cubic Cu (copper) (space group Fm3̄m), F_Cu–S_Cu defect pair, 108-site supercell, 2.91 Å apart, on lattice sites 2.53 Å apart, sharing no host neighbours
functional: r2SCAN
V_rel(pair) − ΣV_rel(isolated defects): -0.3 Å^3
largest shift in position of any host atom: 0.08 Å
q_Bader(F): -0.76 e
minimum F-Cu distance: 2.21 Å
off-centre shift of fluorine relative to its lattice site: 0.54 Å
q_Bader(S): -0.74 e